First-principles data

Task: estimate the the study of a defect (r2SCAN+rVV10, against HSE06's band edges, with one trapped carrier's self-interaction removed) result for Cl(O) in Sr₂Bi₂W₃SiO₁₆ in P-4, No. 81.
Answer: mid-gap defect formation energy in the most favourable chemical-potential limit 0.66 eV

Task: estimate the the study of a defect (r2SCAN+rVV10, against HSE06's band edges) result for Be on Al's site in ZnAl6As4Se4 in P-421m.
Answer: mid-gap defect formation energy in the most favourable chemical-potential limit 0.52 eV

Q: What does the study of a defect (r2SCAN, against HSE06's band edges) give for Cd(La) in La₄Mg₃W₃O₁₈ in C2, No. 5?
A: The mid-gap defect formation energy in the most favourable chemical-potential limit is 0.75 eV.

Task: estimate the the study of a defect (r2SCAN, against HSE06's band edges) result for Hᵢ in Cu₂InAlTe₄ in I-42m, No. 121.
Answer: mid-gap defect formation energy in the most favourable chemical-potential limit 1.85 eV

Q: What does the study of a defect (r2SCAN+rVV10, against HSE06's band edges) give for Hᵢ in Na₃TeF in Pm-3m, No. 221?
A: The mid-gap defect formation energy in the most favourable chemical-potential limit is 2.34 eV.

Q: What does the study of a defect (r2SCAN, against HSE06's band edges) give for Al(Ti) in Ti₃O₃N₂ in Cmc2₁, No. 36?
A: The mid-gap defect formation energy in the most favourable chemical-potential limit is 1.65 eV.

Task: estimate the the study of a defect (r2SCAN+rVV10, against HSE06's band edges) result for interstitial H in K2Au2TiTe4 in P42/mcm.
Answer: mid-gap defect formation energy in the most favourable chemical-potential limit 1.69 eV

Task: estimate the the study of a defect (r2SCAN, against HSE06's band edges) result for N(O) in Tl₂MgSiO₄ in Pc, No. 7.
Answer: mid-gap defect formation energy in the most favourable chemical-potential limit 3.51 eV

Task: estimate the the study of a defect (r2SCAN+rVV10, against HSE06's band edges, with one trapped carrier's self-interaction removed) result for Sb(Te) in TlLaMgTeO₆ in P4/nmm, No. 129.
Answer: mid-gap defect formation energy in the most favourable chemical-potential limit -0.39 eV

Q: What does the study of a defect (r2SCAN+rVV10, against HSE06's band edges) give for Pd(Ag) in KAgMgSnO₄ in P2₁/c, No. 14?
A: The mid-gap defect formation energy in the most favourable chemical-potential limit is 1.95 eV.

Task: estimate the the study of a defect (r2SCAN+rVV10, against HSE06's band edges) result for Si on P's site in LiAgP2S6 in C2/m.
Answer: mid-gap defect formation energy in the most favourable chemical-potential limit 0.29 eV

Q: What does the study of a defect (r2SCAN+rVV10, against HSE06's band edges, with one trapped carrier's self-interaction removed) give for Ca(In) in NaLi₃Cd₂In₄S₁₀ in P2₁, No. 4?
A: The mid-gap defect formation energy in the most favourable chemical-potential limit is 1.33 eV.

Q: What does the study of a defect (r2SCAN, against HSE06's band edges) give for Hᵢ in CsAlTiO₄ in Pna2₁, No. 33?
A: The mid-gap defect formation energy in the most favourable chemical-potential limit is 0.81 eV.

Task: estimate the the study of a defect (r2SCAN+rVV10, against HSE06's band edges, with one trapped carrier's self-interaction removed) result for Zn on Ga's site in LiGaS2 in I-42d.
Answer: mid-gap defect formation energy in the most favourable chemical-potential limit -0.10 eV

Task: estimate the the study of a defect (r2SCAN, against HSE06's band edges) result for Clᵢ in calcium hafnate (CaHfO₃) in R3c, No. 161.
Answer: mid-gap defect formation energy in the most favourable chemical-potential limit 3.56 eV and mid-gap formation enthalpy ΔH_f of the Cl interstitial (Δμ_Cl = 0 relative to the element) 2.29 eV

Task: estimate the the study of a defect (r2SCAN+rVV10, against HSE06's band edges, with one trapped carrier's self-interaction removed) result for N(Se) in MgInAl₂AsSe₄ in P1, No. 1.
Answer: mid-gap defect formation energy in the most favourable chemical-potential limit 1.91 eV

Task: estimate the the study of a defect (r2SCAN, against HSE06's band edges) result for Hᵢ in sodium indate (NaInO₂) in R-3m, No. 166.
Answer: mid-gap defect formation energy in the most favourable chemical-potential limit 0.30 eV

Task: estimate the the study of a defect (r2SCAN+rVV10, against HSE06's band edges, with one trapped carrier's self-interaction removed) result for Hᵢ in K₃AgSn₃Se₈ in P4/nbm, No. 125.
Answer: mid-gap defect formation energy in the most favourable chemical-potential limit 1.39 eV

Task: estimate the the study of a defect (r2SCAN, against HSE06's band edges) result for interstitial H in SrPbSIF in P4/nmm.
Answer: mid-gap defect formation energy in the most favourable chemical-potential limit 1.37 eV

Task: estimate the the study of a defect (r2SCAN+rVV10, against HSE06's band edges) result for interstitial H in Sr3SnS in Pnma.
Answer: mid-gap defect formation energy in the most favourable chemical-potential limit 0.40 eV

Q: What does the study of a defect (r2SCAN, against HSE06's band edges, with one trapped carrier's self-interaction removed) give for Mg(Al) in AlSi₃C₃N in P3m1, No. 156?
A: The mid-gap defect formation energy in the most favourable chemical-potential limit is 0.41 eV.

Q: What does the study of a defect (r2SCAN+rVV10, against HSE06's band edges, with one trapped carrier's self-interaction removed) give for Cd(In) in In₂TeS₄ in I4/m, No. 87?
A: The mid-gap defect formation energy in the most favourable chemical-potential limit is 0.29 eV.

Task: estimate the the study of a defect (r2SCAN, against HSE06's band edges) result for Znᵢ in zinc silicon nitride (ZnSiN₂) in I-42d, No. 122.
Answer: mid-gap defect formation energy in the most favourable chemical-potential limit 4.65 eV and energy to form the interstitial from its elemental reservoir at a mid-gap Fermi level 4.65 eV

Q: What does the study of a defect (r2SCAN, against HSE06's band edges) give for Hf on B's site in Zn2BPN4 in Pc?
A: The mid-gap defect formation energy in the most favourable chemical-potential limit is 2.73 eV.